Computed values

According to DFT (LDA), ScGaAlInO6 (R3) (+1.5% uniaxial strain along [0001]) has a computed direct gap Eg,dir of 3.260 eV.

According to DFT-PBEsol, In2GaAlAs4 (Pmm2) has a computed direct gap Eg,dir of 0.194 eV.